Simulation summary

crystal & space group & functional & remark & mixing enthalpy with respect to P21/m Pt2ZnSi and P21/m Pt2ZnGe [meV atom⁻¹] \\
\hline
Pt4Zn2SiGe & Pm & DFT (LDA) & doubtful: it includes the strain energy of another functional's geometry & 7.790 \\